crystal  symmetry  case  experiment  method  remark  result
rock-salt cadmium telluride  Fm-3m  +1% biaxial strain in the (001) plane  unstrained CdTe (zinc blende, F-43m): density 5.8 g/cm³  DFT (PBEsol)  -  density 7.337 g/cm³; mean distance to the nearest neighbour 2.973 Å; shortest distance from Cd to its first shell of neighbours 2.973 Å; longest distance from Cd to its first shell of neighbours 3.022 Å; strain normal to the (001) plane -0.642 %
Ta2Nb3C5  P-6m2  -  -  DFT (PBEsol)  -  density 10.26 g/cm³; mean distance to the nearest neighbour 2.256 Å; lattice constant a 3.027 Å; lattice constant c 14.29 Å; mean distance from the C site to its 6 nearest neighbours 2.258 Å
Ni2PdSn  Fm-3m  -  -  DFT (PBEsol)  -  density 10.49 g/cm³; mean distance to the nearest neighbour 2.602 Å; lattice constant a 6.008 Å; mean distance from the Pd site to its 8 nearest neighbours 2.602 Å
yttrium niobate  Cmmm  -  YNbO4 (β-fergusonite, C2/c): density 5.57 g/cm³ (calculated from cell)  DFT (PBE)  -  density 5.045 g/cm³; mean distance to the nearest neighbour 2.035 Å; lattice constant a 6.948 Å; lattice constant b 7.180 Å; lattice constant c 3.244 Å; mean distance from the Y site to its 6 nearest neighbours 2.254 Å
GaPN2  P-62m  -  -  r²SCAN+rVV10  -  density 4.542 g/cm³; mean distance to the nearest neighbour 1.733 Å; lattice constant a 5.478 Å; lattice constant c 5.432 Å; mean distance from the P site to its 3 nearest neighbours 1.611 Å
BSbO4  I41/amd  -  -  DFT (r2SCAN)  -  density 6.055 g/cm³; mean distance to the nearest neighbour 1.574 Å; lattice constant a 6.236 Å; lattice constant c 5.545 Å; mean distance from the Sb site to its 8 nearest neighbours 2.078 Å
VHf2TaO8  Cmm2  -  -  DFT (r2SCAN)  -  density 8.424 g/cm³; mean distance to the nearest neighbour 2.009 Å; lattice constant a 6.693 Å; lattice constant b 6.730 Å; lattice constant c 6.274 Å; mean distance from the Hf site to its 6 nearest neighbours 2.074 Å
PbGe3SSe3  Pm  -  -  rev-vdW-DF2  -  density 5.976 g/cm³; mean distance to the nearest neighbour 2.563 Å; lattice constant a 4.422 Å; lattice constant b 3.928 Å; lattice constant c 11.10 Å; β of the conventional cell 90.44 °
MgCdZn2O4  C2  C2 order  -  DFT (r2SCAN)  -  density 5.118 g/cm³; mean distance to the nearest neighbour 1.980 Å; lattice constant a 10.27 Å; lattice constant b 8.241 Å; lattice constant c 8.518 Å; β of the conventional cell 116.5 °
Al2SeS  P-6m2  -  -  PBE+D3(BJ)  -  density 2.986 g/cm³; mean distance to the nearest neighbour 2.385 Å; lattice constant a 3.640 Å; mean distance from the Al site to its 4 nearest neighbours 2.431 Å
cotunnite-type zirconium dioxide  Pnma  -  ZrO2 (phase not stated): density 6.1 g/cm³ (ceramic, approximate value)  DFT (PBE)  -  density 6.603 g/cm³; mean distance to the nearest neighbour 2.164 Å; lattice constant a 5.603 Å; lattice constant b 3.376 Å; lattice constant c 6.553 Å; shortest distance from Zr to another atom 2.162 Å
LaHfNO2  Pmma  -  -  DFT (r2SCAN)  -  density 8.623 g/cm³; mean distance to the nearest neighbour 2.149 Å; lattice constant a 5.924 Å; lattice constant b 3.973 Å; lattice constant c 5.947 Å; mean distance from the Hf site to its 6 nearest neighbours 2.077 Å
CdZnBr4  P2/m  -  -  rev-vdW-DF2  -  density 5.050 g/cm³; mean distance to the nearest neighbour 2.678 Å; lattice constant a 6.234 Å; lattice constant b 3.874 Å; lattice constant c 6.772 Å; β of the conventional cell 90.47 °
Zr2InSi  P63/mmc  -  -  DFT (r2SCAN)  -  density 6.029 g/cm³; mean distance to the nearest neighbour 2.745 Å; lattice constant a 3.688 Å; lattice constant c 15.21 Å; mean distance from the Si site to its 6 nearest neighbours 2.622 Å
cubic MgPb2TeO6  -  -0.5% biaxial strain in the (001) plane  -  DFT (PBE)  -  density 8.408 g/cm³; mean distance to the nearest neighbour 2.136 Å; shortest distance from Pb to its first shell of neighbours 2.841 Å; longest distance from Pb to its first shell of neighbours 2.854 Å; strain normal to the (001) plane 0.440 %
triiron boride  Cmcm  -  Fe3B (tetragonal, I-4): density 7.3 g/cm³  DFT (PBEsol)  -  density 7.969 g/cm³; mean distance to the nearest neighbour 2.074 Å; lattice constant a 2.827 Å; lattice constant b 8.067 Å; lattice constant c 6.519 Å; mean distance from the Fe site to its 2 nearest neighbours 2.082 Å
WMo2N3  P63/mmc  -  -  DFT (r2SCAN)  -  density 11.51 g/cm³; mean distance to the nearest neighbour 2.171 Å; lattice constant a 2.850 Å; lattice constant c 17.14 Å
HgZnSe2  P-3m1  -  -  rev-vdW-DF2  -  density 6.727 g/cm³; mean distance to the nearest neighbour 2.578 Å; lattice constant a 4.263 Å; lattice constant c 13.30 Å; mean distance from the Se site to its 4 nearest neighbours 2.653 Å
Cu2SnSiO6  R3  -  -  DFT (PBEsol)  -  density 6.109 g/cm³; mean distance to the nearest neighbour 1.877 Å; lattice constant a 5.068 Å; lattice constant c 13.56 Å; mean distance from the Cu site to its 6 nearest neighbours 2.123 Å
Ti2Pd2GeSi  Pmn21  -  -  DFT (PBE)  -  density 7.371 g/cm³; mean distance to the nearest neighbour 2.519 Å; lattice constant a 3.832 Å; lattice constant b 6.399 Å; lattice constant c 7.521 Å; mean distance from the Pd site to its 12 nearest neighbours 2.789 Å
tin  P43212  -  Sn (white tin, I41/amd): density 7.3 g/cm³ (293 K)  DFT (PBE)  -  density 6.222 g/cm³; mean distance to the nearest neighbour 2.914 Å; lattice constant a 6.883 Å; lattice constant c 8.025 Å; mean distance from the Sn site to its 4 nearest neighbours 2.927 Å
CdCoO2  R3m  -  -  DFT (PBE)  not the ground state  density 5.927 g/cm³; mean distance to the nearest neighbour 2.018 Å; lattice constant a 3.392 Å; lattice constant c 17.15 Å; mean distance from the Co site to its 4 nearest neighbours 2.008 Å
Sn3C2Ge  P3m1  -  -  DFT-LDA  -  density 6.503 g/cm³; mean distance to the nearest neighbour 2.301 Å; lattice constant a 3.537 Å; lattice constant c 21.34 Å; mean distance from the Sn site to its first shell of neighbours 2.323 Å
titanium arsenide  P63/mmc  -  a = 3.64, c = 12.05 Å (B_i)  DFT (PBEsol)  -  density 5.989 g/cm³; mean distance to the nearest neighbour 2.577 Å; lattice constant a 3.492 Å; lattice constant c 12.89 Å; mean distance from the As site to its 6 nearest neighbours 2.581 Å